Computed values

Within rev-vdW-DF2, CHOH on Rh(111) at an initial Cp coverage of 1.3 nm⁻² (lateral cell area: 1.57 nm²) (remark: this method missed its lab check on clean surfaces) is found to have a formation energy (against CH4(g), H2O(g) and H2(g)) of 1.21 eV.
an interstitial O2 in amorphous InGaZnO_x (In:Ga:Zn = 3:1:1) (at a void-edge site hosting molecular O2 (S = 1) at q = 0, neither O coordinated to a metal, EF = EC, O2 gas reference) was studied in HSE06 (remark: a learned potential made the glass; not checked against measurements, and a related check on crystals missed; without dispersion; one site in one model; includes a lasting rearrangement of the glass), where its formation energy (charge -2) equals 0.14 eV.
CH3CHCHC* on tetragonal MoSi2(110) (Mo/Si termination) was studied in r²SCAN+rVV10//rev-vdW-DF2 (remark: the same calculation in rev-vdW-DF2 missed its lab check), where its formation energy (against CH4(g) and H2(g)) equals 3.25 eV.
Within optB88-vdW//rev-vdW-DF2, AlCl4* on Al-terminated D0₂₃ (tI16) ZrAl3(110) (remark: the same calculation in rev-vdW-DF2 missed its lab check) is found to have a formation energy (against Al(s), HCl(g) and H2(g)) of -6.94 eV.
Within optB88-vdW//rev-vdW-DF2, the cyclic adsorbate cyclo[CH2CH2CH2CH2CH] on an Ir(100) slab (remark: the same calculation in rev-vdW-DF2 missed its lab check) is found to have a formation energy (against CH4(g) and H2(g)) of 3.02 eV.
CH3NC(CH3)NC on Co(0001) was studied in r²SCAN+rVV10//rev-vdW-DF2 (remark: the same calculation in rev-vdW-DF2 missed its lab check), where its formation energy (against CH4(g), NH3(g) and H2(g)) equals 5.23 eV.
CH3N(CH)CH2 on the mixed aluminum/ruthenium-terminated RuAl (110) surface was studied in optB88-vdW//rev-vdW-DF2 (remark: the same calculation in rev-vdW-DF2 missed its lab check), where its formation energy (against CH4(g), NH3(g) and H2(g)) equals 2.78 eV.
Within RPBE//rev-vdW-DF2, Al(CH2CHCH2)(C2H5) adsorbed on Al-terminated Ni2Al3(10-11) (remark: the same calculation in rev-vdW-DF2 missed its lab check) is found to have a formation energy (against Al(s), CH4(g) and H2(g)) of 4.25 eV.
interstitial H near the Al2O3/Al0.25Ga0.75N(0001) interface (4.6 Å deep in amorphous Al2O3, from the N-face Al0.25Ga0.75N(000-1) interface (no. 2), bonded to 1 O (charge +1) or 1 Al (charge -1), EF at the Al0.25Ga0.75N valence-band edge, referred to H2 molecules) was studied in HSE06 (remark: one site in one model; its depth differs with its charge; not checked against measurements), where its formation energy (charge +1) equals -2.46 eV.
CH2CCHC(CH2)O on η2-CuAl(001), Al/Cu termination, axes chosen so that b < c < a was studied in rev-vdW-DF2 (remark: this method missed its lab check), where its formation energy (against CH4(g), H2O(g) and H2(g)) equals 4.45 eV.
Cu(CH3N(CH2)CH2CH(CH3)O)(dmap) adsorbed on Al/Cu-terminated θ-CuAl2(101) (dmap: 1-dimethylamino-2-propoxide) was studied in r²SCAN+rVV10//rev-vdW-DF2 (remark: the same calculation in rev-vdW-DF2 missed its lab check; the surface itself rearranges; some starts fell apart, so it may be short-lived), where its formation energy (against Cu(s), CH4(g), NH3(g), H2O(g) and H2(g)) equals 7.70 eV.
Within optB88-vdW//rev-vdW-DF2, SiH3 adsorbed on the Si-terminated (111) face of NiSi2 after preadsorption of 1.7 PF3 species per nm² (lateral cell area: 1.15 nm²) (remark: the same calculation in rev-vdW-DF2 missed its lab check on clean surfaces; an adsorbed state may be short-lived) is found to have a formation energy (against SiH4(g) and H2(g)) of -0.77 eV and a change in adsorption energy from the clean surface (positive if weaker) of -0.10 eV.
Within HSE06, Ga on Si's site near the interface of Si4O5N2 on Si(001) (1.6 Å into the amorphous Si4O5N2 from interface 2, at a site bonded to 1 N + 3 O, Fermi level at the VBM of Si, against α-Ga and Si) (remark: one site in one model; a hybrid's energy for a metal is a doubtful reference; not checked against measurements) is found to have a formation energy (charge -1) of 3.77 eV.
Within rev-vdW-DF2, atomic H adsorbed on Si-terminated Mo3Si(110) precovered with 11.8 Si per nm² (1.35 nm² cell) (remark: this method missed its lab check on clean surfaces; the surface itself rearranges) is found to have a formation energy (against H2(g)) of -0.33 eV and a change in adsorption energy from the clean surface (positive if weaker) of -0.24 eV.
Within r²SCAN, the C-for-Si substitution in the near-interface region of the Al2O3/4H-SiC(0001) stack (5.9 Å into the 4H-SiC from interface 1, the Si face, (0001), of 4H-SiC against Al2O3, at a site bonded to 4 C, Fermi level at the VBM of 4H-SiC, against graphite and Si) (remark: one site in one model; not checked against measurements) is found to have a formation energy (charge 0) of 3.84 eV.
Within optB88-vdW//rev-vdW-DF2, Ni(tmeda)Cl adsorbed on Al-terminated NiAl(100) (tmeda: tetramethylethylenediamine) (remark: the same calculation in rev-vdW-DF2 missed its lab check) is found to have a formation energy (against Ni(s), CH4(g), NH3(g), HCl(g) and H2(g)) of 1.37 eV.
Within HISS, interstitially incorporated H close to where the HfO2/SiO2 stack meets a strained Si0.75Ge0.25(001) layer pseudomorphic to Si (0.6 Å into the amorphous SiO2 from interface 4, the lower (001) face of Si0.75Ge0.25 against SiO2, bonded to 2 Si at charge +1, bonded to 1 Si at charge -1, Fermi level at the VBM of Si0.75Ge0.25, against H2 molecules) (remark: one site in one model; not checked against measurements) is found to have a formation energy (charge -1) of 1.94 eV.
Within HISS, interstitial H near the pseudomorphic Al0.5Ga0.5N/GaN(0001) interface (6.3 Å into the Al0.5Ga0.5N from interface 1, the Ga face, (0001), of GaN against Al0.5Ga0.5N, bonded to 1 Ga + 1 N at charge +1, bonded to 2 Al + 1 Ga at charge -1, Fermi level at the VBM of GaN, against H2 molecules) (remark: one site in one model; the H stays a proton, with its electrons on the stack's own atoms; not checked against measurements) is found to have a formation energy (charge 0) of 2.98 eV.
substitutional Ti at the Si site near the interface between SiO2 and the polar faces of 4H-SiC (1.3 Å into the 4H-SiC from interface 2, the C face, (000-1), of 4H-SiC against SiO2, at a site bonded to 4 C, Fermi level at the VBM of 4H-SiC, against hcp Ti and Si) was studied in HSE06 (remark: one site in one model; includes a wider rearrangement of the stack; its depth differs with its charge; a hybrid's energy for a metal is a doubtful reference; not checked against measurements), where its formation energy (charge -2) equals 6.56 eV.
Zn on Hf's site near the interface of amorphous HfO2 on amorphous InGa3Zn2O8 (5.6 Å into the amorphous HfO2 from interface 2, at a site bonded to 7 O, Fermi level at the VBM of amorphous InGa3Zn2O8, against hcp Zn and hcp Hf) was studied in HSE06 (remark: one site in one model; includes a wider rearrangement of the stack; a hybrid's energy for a metal is a doubtful reference; not checked against measurements), where its formation energy (charge -2) equals 11.74 eV.